{"formula": "the aqueous oxidation of the Si-Si bond of SiH2(OH)-Si(SiH3)3 (a cluster model of silicon) by H2O2", "case": "3 further explicit waters, etchant at 1 mol/L, multistep oxidation", "xc": "ωB97M-V/SMD//B3LYP-D4", "remark": "this method missed its lab check", "Gibbs energy of the reactant complex relative to the separated reactants (25 °C) [kJ/mol]": 22.4, "Gibbs energy of the first transition state relative to the separated reactants (Si-O forms and H transfer, 25 °C) [kJ/mol]": 74.2, "Gibbs energy of the second intermediate relative to the separated reactants (adduct, 25 °C) [kJ/mol]": 35.6, "Gibbs energy of the third transition state relative to the separated reactants (Si-O forms, Si-Si breaks, O-O breaks and H transfer, 25 °C) [kJ/mol]": 86.0, "Gibbs energy of the product complex relative to the separated reactants (25 °C) [kJ/mol]": -480.9}
{"formula": "NH3-assisted hydrolysis of the Si–C bond in Si(OSiH3)3-CH3 (a low-k organosilicate cluster model) in aqueous solution", "case": "3 additional explicit water molecules, 1 M etchant, associative mechanism", "xc": "r2SCAN-D4/SMD//B3LYP-D4", "remark": "this method missed its lab check", "Gibbs energy of the reactant complex relative to the separated reactants (25 °C) [kJ/mol]": 32.2, "Gibbs energy of the first transition state relative to the separated reactants (Si-O forms and H transfer, 25 °C) [kJ/mol]": 62.4, "Gibbs energy of the intermediate relative to the separated reactants (adduct, 25 °C) [kJ/mol]": 54.6, "Gibbs energy of the second transition state relative to the separated reactants (Si-C breaks and H transfer, 25 °C) [kJ/mol]": 157.1, "Gibbs energy of the product complex relative to the separated reactants (25 °C) [kJ/mol]": -81.9}
{"formula": "the aqueous cleavage of the Si-N bond of Si(NHSiH3)F2-NHSiH3 (a cluster model of silicon nitride) by HF with H3O⁺", "case": "3 further explicit waters, etchant at 1 mol/L, its parts already together, associative path", "xc": "r2SCAN-D4/SMD//B3LYP-D4", "remark": "this method missed its lab check", "Gibbs energy of the reactant complex relative to the separated reactants (25 °C) [kJ/mol]": 28.4, "Gibbs energy of the first intermediate relative to the separated reactants (adduct, 25 °C) [kJ/mol]": 31.0, "Gibbs energy of the second intermediate relative to the separated reactants (adduct, 25 °C) [kJ/mol]": -9.1, "Gibbs energy of the third transition state relative to the separated reactants (H transfer, 25 °C) [kJ/mol]": 5.8, "Gibbs energy of the third intermediate relative to the separated reactants (adduct, 25 °C) [kJ/mol]": -6.1, "Gibbs energy of the fourth intermediate relative to the separated reactants (adduct, 25 °C) [kJ/mol]": -69.3}
{"formula": "the aqueous cleavage of the Si-O bond of Si(OSiH3)2F-OSiH3 (a cluster model of SiO2) by OH⁻ with N(CH3)4⁺", "case": "3 further explicit waters, etchant at 1 mol/L, its parts already together, associative path", "xc": "ωB97M-V/SMD//B3LYP-D4", "remark": "this method missed its lab check", "Gibbs energy of the reactant complex relative to the separated reactants (25 °C) [kJ/mol]": 25.1, "Gibbs energy of the first transition state relative to the separated reactants (Si-O forms, 25 °C) [kJ/mol]": 41.8, "Gibbs energy of the intermediate relative to the separated reactants (adduct, 25 °C) [kJ/mol]": -34.0, "Gibbs energy of the second transition state relative to the separated reactants (Si-O breaks, 25 °C) [kJ/mol]": 12.5, "Gibbs energy of the product complex relative to the separated reactants (25 °C) [kJ/mol]": -23.1}
{"formula": "Ge–Ge scission by F⁻ in aqueous media (germanium modeled as the Ge(GeH3)(OH)2–GeH3 cluster)", "case": "direct mechanism with no adduct intermediate, 3 additional explicit waters, etchant concentration 1 mol/L", "xc": "PBE0-D3(BJ)/SMD//B3LYP-D4", "remark": "this method missed its lab check", "Gibbs energy of the reactant complex relative to the separated reactants (25 °C) [kJ/mol]": 24.9, "Gibbs energy of the first transition state relative to the separated reactants (Ge-F forms and Ge-Ge breaks, 25 °C) [kJ/mol]": 110.3, "Gibbs energy of the intermediate relative to the separated reactants (with the bond broken and a new group on the center, 25 °C) [kJ/mol]": 98.5, "Gibbs energy of the second transition state relative to the separated reactants (H transfer, 25 °C) [kJ/mol]": 114.9, "Gibbs energy of the product complex relative to the separated reactants (25 °C) [kJ/mol]": 49.4}
{"formula": "aqueous cleavage of the Ga-N bond of [Ga(OH)3-NH2]⁻ (a cluster model of GaN in an alkali) by HF with H3O⁺", "case": "via initial addition of the incoming ligand to the metal, 1 M etchant as a preformed complex, 3 added explicit waters", "xc": "ωB97M-V/SMD//B3LYP-D4", "remark": "this method missed its lab check; includes the metal's uptake of water; the metal may hold too few waters", "Gibbs energy of the reactant complex relative to the separated reactants (25 °C) [kJ/mol]": -118.9, "Gibbs energy of the first transition state relative to the separated reactants (Ga-F forms, 25 °C) [kJ/mol]": -108.6, "Gibbs energy of the intermediate relative to the separated reactants (with the bond whole and a new group other than water on the metal, 25 °C) [kJ/mol]": -140.0, "Gibbs energy of the second transition state relative to the separated reactants (Ga-N breaks, 25 °C) [kJ/mol]": -105.0, "Gibbs energy of the product complex relative to the separated reactants (25 °C) [kJ/mol]": -143.2}
{"formula": "Ti–N bond cleavage in Ti(OH)3-NHTi(OH)3 (a cluster model of an oxidized titanium nitride surface) by OH⁻ in aqueous solution", "case": "explicit solvation by 3 extra waters, 1 molar etchant, hydrolytic mechanism", "xc": "ωB97M-V/SMD//B3LYP-D4", "remark": "this method missed its lab check; includes the metal's uptake of water; the metal may hold too few waters; forms with a further bridge, which can be much lower, were left out", "Gibbs energy of the reactant complex relative to the separated reactants (25 °C) [kJ/mol]": -63.4, "Gibbs energy of the transition state relative to the separated reactants (Ti-N breaks and H transfer, 25 °C) [kJ/mol]": -48.7, "Gibbs energy of the product complex relative to the separated reactants (25 °C) [kJ/mol]": -104.5}
{"formula": "bond-breaking attack by aqueous HF2⁻, with NH4⁺ present, on the Si–O bond of the low-k SiOCH model cluster Si(CH3)(OH)2–OSiH3", "case": "associative reaction path, 1 M etchant as a preformed complex, 3 added explicit waters", "xc": "ωB97M-V/C-PCM//B3LYP-D4", "remark": "this method missed its lab check", "Gibbs energy of the reactant complex relative to the separated reactants (25 °C) [kJ/mol]": 25.7, "Gibbs energy of the first transition state relative to the separated reactants (Si-F forms, 25 °C) [kJ/mol]": 79.8, "Gibbs energy of the intermediate relative to the separated reactants (adduct, 25 °C) [kJ/mol]": 49.0, "Gibbs energy of the second transition state relative to the separated reactants (Si-O breaks and H transfer, 25 °C) [kJ/mol]": 59.8, "Gibbs energy of the product complex relative to the separated reactants (25 °C) [kJ/mol]": 11.0}
{"formula": "Si-Si bond breaking in Si(SiH3)(SnH3)(OH)-SiH3 (cluster model of SiGeSn, etchant: HF, solvent: water)", "case": "3 additional explicit water molecules, 1 M etchant, associative mechanism", "xc": "PBE0-D3(BJ)/SMD//B3LYP-D4", "remark": "this method missed its lab check", "Gibbs energy of the reactant complex relative to the separated reactants (25 °C) [kJ/mol]": 17.8, "Gibbs energy of the first transition state relative to the separated reactants (Si-F forms and 2 H transfers, 25 °C) [kJ/mol]": 60.5, "Gibbs energy of the intermediate relative to the separated reactants (adduct, 25 °C) [kJ/mol]": 45.8, "Gibbs energy of the product complex relative to the separated reactants (25 °C) [kJ/mol]": -58.1}
{"formula": "hydrolysis of Si(OSiH3)2Cl–OSiH3 (a cluster mimicking SiO2) at the Si–O bond promoted by H3PO4(aq)", "case": "3 additional explicit water molecules, 1 M etchant, associative mechanism", "xc": "ωB97M-V/SMD//B3LYP-D4", "remark": "this method missed its lab check", "Gibbs energy of the reactant complex relative to the separated reactants (25 °C) [kJ/mol]": 35.1, "Gibbs energy of the first transition state relative to the separated reactants (Si-O forms, 25 °C) [kJ/mol]": 52.0, "Gibbs energy of the second transition state relative to the separated reactants (H transfer, 25 °C) [kJ/mol]": 82.6, "Gibbs energy of the second intermediate relative to the separated reactants (adduct, 25 °C) [kJ/mol]": 62.4, "Gibbs energy of the third intermediate relative to the separated reactants (adduct, 25 °C) [kJ/mol]": 57.7, "Gibbs energy of the product complex relative to the separated reactants (25 °C) [kJ/mol]": 44.6}
{"formula": "Si-Br cleavage in SiH(SiH3)2-Br by F⁻ (halogen-etched Si cluster model, aqueous)", "case": "3 additional explicit water molecules, 1 M etchant, associative mechanism", "xc": "ωB97M-V/SMD//B3LYP-D4", "remark": "this method missed its lab check", "Gibbs energy of the reactant complex relative to the separated reactants (25 °C) [kJ/mol]": 29.6, "Gibbs energy of the intermediate relative to the separated reactants (adduct, 25 °C) [kJ/mol]": -44.1, "Gibbs energy of the product complex relative to the separated reactants (25 °C) [kJ/mol]": -51.3}
{"formula": "aqueous cleavage of the Hf-O bond of Hf(OH)3-OAl(OH)2(H2O) (a cluster model of doped or mixed HfO2) by F⁻", "case": "3 extra explicit H2O, [etchant] = 1 M, incoming ligand coordinates to the metal first", "xc": "ωB97M-V/C-PCM//B3LYP-D4", "remark": "this method missed its lab check; includes the metal's uptake of water; the metal may hold too few waters; forms with a further bridge, which can be much lower, were left out", "Gibbs energy of the reactant complex relative to the separated reactants (25 °C) [kJ/mol]": -108.5, "Gibbs energy of the first transition state relative to the separated reactants (Hf-F forms, 25 °C) [kJ/mol]": -66.7, "Gibbs energy of the intermediate relative to the separated reactants (with the bond whole and a new group other than water on the metal, 25 °C) [kJ/mol]": -143.4, "Gibbs energy of the second transition state relative to the separated reactants (Hf-O breaks, 25 °C) [kJ/mol]": -71.8, "Gibbs energy of the product complex relative to the separated reactants (25 °C) [kJ/mol]": -129.0}
{"formula": "hydrolytic cleavage of the germanium–silicon bond of the SiGe model compound Ge(GeH3)(SiH3)(OH)-SiH3 by H2O in an aqueous medium", "case": "neat H₂O, direct path not via an adduct, 3 added explicit H₂O", "xc": "LC-ωPBE-D3(BJ)/SMD//B3LYP-D4", "remark": "this method missed its lab check", "Gibbs energy of the reactant complex relative to the separated reactants (25 °C) [kJ/mol]": 13.0, "Gibbs energy of the transition state relative to the separated reactants (Ge-O forms, Ge-Si breaks and H transfer, 25 °C) [kJ/mol]": 175.9, "Gibbs energy of the product complex relative to the separated reactants (25 °C) [kJ/mol]": 5.1}
{"formula": "cleavage of the Ge–Si bond by H3PO4 in water for the GeH2(SiH3)-SiH3 cluster model of SiGe", "case": "direct mechanism with no adduct intermediate, 3 additional explicit waters, etchant concentration 1 mol/L", "xc": "ωB97M-V/SMD//B3LYP-D4", "remark": "this method missed its lab check", "Gibbs energy of the reactant complex relative to the separated reactants (25 °C) [kJ/mol]": 30.4, "Gibbs energy of the transition state relative to the separated reactants (Ge-O forms, Ge-Si breaks and 3 H transfers, 25 °C) [kJ/mol]": 186.0, "Gibbs energy of the product complex relative to the separated reactants (25 °C) [kJ/mol]": 13.5}
{"formula": "aqueous cleavage of the Si-H bond of Si(SiH3)3-H (a cluster model of silicon) by acid hydrolysis with H3O⁺", "case": "direct mechanism with no adduct intermediate, 3 additional explicit waters, etchant concentration 1 mol/L", "xc": "DLPNO-CCSD(T)/CBS//B3LYP-D4 plus ωB97M-V/SMD solvation", "remark": "this method missed its lab check; probably too high, as the hydronium must stay beside the bond", "Gibbs energy of the reactant complex relative to the separated reactants (25 °C) [kJ/mol]": 38.4, "Gibbs energy of the transition state relative to the separated reactants (Si-O forms, Si-H breaks and 3 H transfers, 25 °C) [kJ/mol]": 150.5, "Gibbs energy of the product complex relative to the separated reactants (25 °C) [kJ/mol]": 11.1}
{"formula": "the aqueous cleavage of the Si-Si bond of Si(OH)3-SiH3 (a cluster model of silicon) by HO2⁻ (keeping its O-O bond)", "case": "3 further explicit waters, etchant at 1 mol/L, associative path", "xc": "DLPNO-CCSD(T)/CBS//B3LYP-D4 plus ωB97M-V/SMD solvation", "remark": "this method missed its lab check", "Gibbs energy of the reactant complex relative to the separated reactants (25 °C) [kJ/mol]": -16.4, "Gibbs energy of the first transition state relative to the separated reactants (Si-O forms, 25 °C) [kJ/mol]": 20.4, "Gibbs energy of the first intermediate relative to the separated reactants (adduct, 25 °C) [kJ/mol]": 0.6, "Gibbs energy of the second transition state relative to the separated reactants (Si-Si breaks, 25 °C) [kJ/mol]": 33.1, "Gibbs energy of the second intermediate relative to the separated reactants (with the bond broken and a new group on the center, 25 °C) [kJ/mol]": 0.9, "Gibbs energy of the third transition state relative to the separated reactants (H transfer, 25 °C) [kJ/mol]": 5.4}
{"formula": "F⁻-assisted reaction Si(OSiH3)(OH)2-OSiH3 + H2O (aq, Si-O cleavage, SiO2 cluster model)", "case": "3 additional explicit water molecules, 1 M etchant, associative mechanism", "xc": "r2SCAN-D4/SMD//B3LYP-D4", "remark": "this method missed its lab check", "Gibbs energy of the reactant complex relative to the separated reactants (25 °C) [kJ/mol]": 1.6, "Gibbs energy of the first transition state relative to the separated reactants (Si-O forms, 25 °C) [kJ/mol]": 53.0, "Gibbs energy of the first intermediate relative to the separated reactants (adduct, 25 °C) [kJ/mol]": 48.3, "Gibbs energy of the second transition state relative to the separated reactants (H transfer, 25 °C) [kJ/mol]": 53.2, "Gibbs energy of the second intermediate relative to the separated reactants (adduct, 25 °C) [kJ/mol]": 46.6, "Gibbs energy of the third transition state relative to the separated reactants (H transfer, 25 °C) [kJ/mol]": 62.9}
{"formula": "OH⁻-induced splitting of SiF3-OSi(OH)2F (SiO2 model cluster) at its Si–O bond under aqueous conditions", "case": "3 additional explicit water molecules, 1 M etchant, associative mechanism", "xc": "LC-ωPBE-D3(BJ)/SMD//B3LYP-D4", "remark": "this method missed its lab check", "Gibbs energy of the reactant complex relative to the separated reactants (25 °C) [kJ/mol]": -27.9, "Gibbs energy of the first intermediate relative to the separated reactants (adduct, 25 °C) [kJ/mol]": -33.9, "Gibbs energy of the second transition state relative to the separated reactants (2 H transfers, 25 °C) [kJ/mol]": -37.6, "Gibbs energy of the second intermediate relative to the separated reactants (adduct, 25 °C) [kJ/mol]": -93.6, "Gibbs energy of the third transition state relative to the separated reactants (Si-O forms, 25 °C) [kJ/mol]": -51.8, "Gibbs energy of the third intermediate relative to the separated reactants (adduct, 25 °C) [kJ/mol]": -64.6}
{"formula": "the aqueous cleavage of the Si-O bond of Si(OH)F2-OSiH3 (a cluster model of SiO2) by water (helped by H2SO4)", "case": "3 further explicit waters, etchant at 1 mol/L, its parts already together, associative path", "xc": "r2SCAN-D4/SMD//B3LYP-D4", "remark": "this method missed its lab check", "Gibbs energy of the reactant complex relative to the separated reactants (25 °C) [kJ/mol]": 10.4, "Gibbs energy of the first transition state relative to the separated reactants (Si-O forms, 25 °C) [kJ/mol]": 50.2, "Gibbs energy of the first intermediate relative to the separated reactants (adduct, 25 °C) [kJ/mol]": 29.5, "Gibbs energy of the second transition state relative to the separated reactants (2 H transfers, 25 °C) [kJ/mol]": 39.1, "Gibbs energy of the second intermediate relative to the separated reactants (adduct, 25 °C) [kJ/mol]": 40.0, "Gibbs energy of the third transition state relative to the separated reactants (Si-O breaks, 25 °C) [kJ/mol]": 43.2}
{"formula": "reaction SiH2(OH)-Si(SiH3)3 + HF (Si-Si cleavage, aqueous, Si cluster model)", "case": "3 additional explicit water molecules, 1 M etchant, associative mechanism", "xc": "ωB97M-V/SMD//B3LYP-D4", "remark": "this method missed its lab check", "Gibbs energy of the reactant complex relative to the separated reactants (25 °C) [kJ/mol]": 19.3, "Gibbs energy of the first transition state relative to the separated reactants (Si-F forms and 2 H transfers, 25 °C) [kJ/mol]": 52.6, "Gibbs energy of the first intermediate relative to the separated reactants (adduct, 25 °C) [kJ/mol]": 48.2, "Gibbs energy of the second intermediate relative to the separated reactants (with the bond broken and a new group on the center, 25 °C) [kJ/mol]": 38.7, "Gibbs energy of the product complex relative to the separated reactants (25 °C) [kJ/mol]": -86.0}
{"formula": "cleavage of the Si–C bond in SiF3-CH3, a molecular model of low-k organosilicate glass, by the OH⁻ ion in water", "case": "no further explicit waters, etchant at 1 mol/L, associative path", "xc": "PBE0-D3(BJ)/SMD//B3LYP-D4", "remark": "this method missed its lab check; with so few waters the separated reactants lie too high, so the etchant seems too reactive", "Gibbs energy of the reactant complex relative to the separated reactants (25 °C) [kJ/mol]": 19.2, "Gibbs energy of the first transition state relative to the separated reactants (Si-O forms, 25 °C) [kJ/mol]": 27.3, "Gibbs energy of the intermediate relative to the separated reactants (adduct, 25 °C) [kJ/mol]": -97.1, "Gibbs energy of the second transition state relative to the separated reactants (Si-C breaks and H transfer, 25 °C) [kJ/mol]": 46.7, "Gibbs energy of the product complex relative to the separated reactants (25 °C) [kJ/mol]": -155.1}
{"formula": "splitting of the germanium model compound GeF3-GeH3 at the Ge-Ge bond by the HF2⁻ anion in water", "case": "3 additional explicit water molecules, 1 M etchant, associative mechanism", "xc": "LC-ωPBE-D3(BJ)/SMD//B3LYP-D4", "remark": "this method missed its lab check", "Gibbs energy of the reactant complex relative to the separated reactants (25 °C) [kJ/mol]": 32.6, "Gibbs energy of the first intermediate relative to the separated reactants (adduct, 25 °C) [kJ/mol]": 5.0, "Gibbs energy of the second transition state relative to the separated reactants (Ge-F forms and H transfer, 25 °C) [kJ/mol]": 20.7, "Gibbs energy of the second intermediate relative to the separated reactants (adduct, 25 °C) [kJ/mol]": 19.4, "Gibbs energy of the third transition state relative to the separated reactants (Ge-Ge breaks, 25 °C) [kJ/mol]": 146.8, "Gibbs energy of the third intermediate relative to the separated reactants (with the bond broken and a new group on the center, 25 °C) [kJ/mol]": 129.3}
{"formula": "Si(NH2)3-N(SiH3)2 + H2O reaction in aqueous solution (Si–N cleavage, silicon nitride cluster model)", "case": "extra explicit H2O: 3, medium: pure water, mechanism: associative", "xc": "DLPNO-CCSD(T)/CBS//B3LYP-D4 plus ωB97M-V/SMD solvation", "remark": "this method missed its lab check", "Gibbs energy of the reactant complex relative to the separated reactants (25 °C) [kJ/mol]": 16.4, "Gibbs energy of the first transition state relative to the separated reactants (Si-O forms, 25 °C) [kJ/mol]": 92.5, "Gibbs energy of the first intermediate relative to the separated reactants (adduct, 25 °C) [kJ/mol]": 4.3, "Gibbs energy of the second intermediate relative to the separated reactants (adduct, 25 °C) [kJ/mol]": 66.1, "Gibbs energy of the third transition state relative to the separated reactants (Si-N breaks, 25 °C) [kJ/mol]": 77.7, "Gibbs energy of the product complex relative to the separated reactants (25 °C) [kJ/mol]": -40.9}
{"formula": "hydrolytic cleavage of the germanium–oxygen bond of the GeO2 model compound GeCl3-OGeH3 by H2O in an aqueous medium", "case": "extra explicit H2O: 3, medium: pure water, mechanism: associative", "xc": "LC-ωPBE-D3(BJ)/SMD//B3LYP-D4", "remark": "this method missed its lab check", "Gibbs energy of the reactant complex relative to the separated reactants (25 °C) [kJ/mol]": 27.2, "Gibbs energy of the first intermediate relative to the separated reactants (adduct, 25 °C) [kJ/mol]": 24.8, "Gibbs energy of the second transition state relative to the separated reactants (H transfer, 25 °C) [kJ/mol]": 33.4, "Gibbs energy of the second intermediate relative to the separated reactants (adduct, 25 °C) [kJ/mol]": 30.1, "Gibbs energy of the third intermediate relative to the separated reactants (adduct, 25 °C) [kJ/mol]": 28.6, "Gibbs energy of the product complex relative to the separated reactants (25 °C) [kJ/mol]": 23.7}
{"formula": "cleavage of the Si–C bond in Si(OSiH3)3-CH3, a molecular model of low-k organosilicate glass, by the OH⁻ ion in water", "case": "3 additional explicit water molecules, 1 M etchant, associative mechanism", "xc": "PBE0-D3(BJ)/SMD//B3LYP-D4", "remark": "this method missed its lab check", "Gibbs energy of the reactant complex relative to the separated reactants (25 °C) [kJ/mol]": 38.2, "Gibbs energy of the first transition state relative to the separated reactants (Si-O forms, 25 °C) [kJ/mol]": 68.0, "Gibbs energy of the intermediate relative to the separated reactants (adduct, 25 °C) [kJ/mol]": 31.0, "Gibbs energy of the second transition state relative to the separated reactants (Si-C breaks and H transfer, 25 °C) [kJ/mol]": 141.9, "Gibbs energy of the product complex relative to the separated reactants (25 °C) [kJ/mol]": -95.5}
{"formula": "HF attack on GeH2(GeH3)–OH (molecular model of germanium) in water with cleavage of the Ge–O bond", "case": "3 additional explicit water molecules, 1 M etchant, associative mechanism", "xc": "LC-ωPBE-D3(BJ)/SMD//B3LYP-D4", "remark": "this method missed its lab check", "Gibbs energy of the reactant complex relative to the separated reactants (25 °C) [kJ/mol]": 15.2, "Gibbs energy of the first transition state relative to the separated reactants (Ge-F forms and 4 H transfers, 25 °C) [kJ/mol]": 64.0, "Gibbs energy of the intermediate relative to the separated reactants (adduct, 25 °C) [kJ/mol]": 11.5, "Gibbs energy of the product complex relative to the separated reactants (25 °C) [kJ/mol]": 10.5}
{"formula": "the aqueous cleavage of the Si-N bond of Si(NH2)3-NHCH3 (a cluster model of SiCN) by HF", "case": "3 further explicit waters, etchant at 1 mol/L, associative path", "xc": "LC-ωPBE-D3(BJ)/SMD//B3LYP-D4", "remark": "this method missed its lab check", "Gibbs energy of the reactant complex relative to the separated reactants (25 °C) [kJ/mol]": -18.4, "Gibbs energy of the first transition state relative to the separated reactants (Si-F forms, 25 °C) [kJ/mol]": -0.3, "Gibbs energy of the intermediate relative to the separated reactants (adduct, 25 °C) [kJ/mol]": -56.9, "Gibbs energy of the second transition state relative to the separated reactants (Si-N breaks, 25 °C) [kJ/mol]": -25.6, "Gibbs energy of the product complex relative to the separated reactants (25 °C) [kJ/mol]": -96.6}
{"formula": "the aqueous cleavage of the Si-O bond of Si(C2H5)(OH)2-OSiH3 (a cluster model of a low-k film or a silane's monolayer) by HF2⁻", "case": "3 further explicit waters, etchant at 1 mol/L, associative path", "xc": "ωB97M-V/SMD//B3LYP-D4", "remark": "this method missed its lab check", "Gibbs energy of the reactant complex relative to the separated reactants (25 °C) [kJ/mol]": 15.5, "Gibbs energy of the first transition state relative to the separated reactants (Si-F forms, 25 °C) [kJ/mol]": 61.1, "Gibbs energy of the intermediate relative to the separated reactants (adduct, 25 °C) [kJ/mol]": 49.1, "Gibbs energy of the second transition state relative to the separated reactants (Si-O breaks and H transfer, 25 °C) [kJ/mol]": 60.7, "Gibbs energy of the product complex relative to the separated reactants (25 °C) [kJ/mol]": 17.8}
{"formula": "cleavage of the Si–Ge bond by HF in water for the SiH(GeH3)(SiH3)-GeH3 cluster model of SiGe", "case": "3 additional explicit water molecules, 1 M etchant, associative mechanism", "xc": "ωB97M-V/SMD//B3LYP-D4", "remark": "this method missed its lab check", "Gibbs energy of the reactant complex relative to the separated reactants (25 °C) [kJ/mol]": 27.8, "Gibbs energy of the first intermediate relative to the separated reactants (adduct, 25 °C) [kJ/mol]": 81.9, "Gibbs energy of the second transition state relative to the separated reactants (Si-Ge breaks, 25 °C) [kJ/mol]": 104.0, "Gibbs energy of the second intermediate relative to the separated reactants (with the bond broken and a new group on the center, 25 °C) [kJ/mol]": 98.3, "Gibbs energy of the product complex relative to the separated reactants (25 °C) [kJ/mol]": -25.5}
{"formula": "aqueous oxidation of the Si-C bond of Si(OSiH3)3-CH3 (a cluster model of a low-k organosilicate) by HO2⁻", "case": "multistep oxidation in 1 M etchant with 3 extra explicit solvent waters", "xc": "PBE0-D3(BJ)/SMD//B3LYP-D4", "remark": "this method missed its lab check", "Gibbs energy of the reactant complex relative to the separated reactants (25 °C) [kJ/mol]": 30.4, "Gibbs energy of the first transition state relative to the separated reactants (Si-O forms, 25 °C) [kJ/mol]": 53.6, "Gibbs energy of the intermediate relative to the separated reactants (adduct, 25 °C) [kJ/mol]": 30.5, "Gibbs energy of the second transition state relative to the separated reactants (C-O forms, Si-C breaks and O-O breaks, 25 °C) [kJ/mol]": 103.0, "Gibbs energy of the product complex relative to the separated reactants (25 °C) [kJ/mol]": -331.5}
{"formula": "the aqueous cleavage of the Si-O bond of Si(OH)3-OSiH3 (a cluster model of SiO2) by OH⁻", "case": "1 further explicit water, etchant at 1 mol/L, associative path", "xc": "DLPNO-CCSD(T)/CBS//B3LYP-D4 plus ωB97M-V/SMD solvation", "remark": "this method missed its lab check; with so few waters the separated reactants lie too high, so the etchant seems too reactive", "Gibbs energy of the reactant complex relative to the separated reactants (25 °C) [kJ/mol]": -30.8, "Gibbs energy of the first transition state relative to the separated reactants (Si-O forms and H transfer, 25 °C) [kJ/mol]": 21.1, "Gibbs energy of the intermediate relative to the separated reactants (adduct, 25 °C) [kJ/mol]": -24.5, "Gibbs energy of the second transition state relative to the separated reactants (Si-O breaks, 25 °C) [kJ/mol]": 1.9, "Gibbs energy of the product complex relative to the separated reactants (25 °C) [kJ/mol]": -30.7}
{"formula": "HF2⁻-induced splitting of SiF3-OSiF3 (SiO2 model cluster) at its Si–O bond under aqueous conditions", "case": "3 additional explicit water molecules, 1 M etchant, associative mechanism", "xc": "ωB97M-V/SMD//B3LYP-D4", "remark": "this method missed its lab check", "Gibbs energy of the reactant complex relative to the separated reactants (25 °C) [kJ/mol]": 2.8, "Gibbs energy of the first intermediate relative to the separated reactants (adduct, 25 °C) [kJ/mol]": -22.7, "Gibbs energy of the second transition state relative to the separated reactants (Si-F forms and 4 H transfers, 25 °C) [kJ/mol]": -1.6, "Gibbs energy of the second intermediate relative to the separated reactants (adduct, 25 °C) [kJ/mol]": -52.7, "Gibbs energy of the third transition state relative to the separated reactants (Si-O breaks, 25 °C) [kJ/mol]": -26.7, "Gibbs energy of the third intermediate relative to the separated reactants (adduct, 25 °C) [kJ/mol]": -39.2}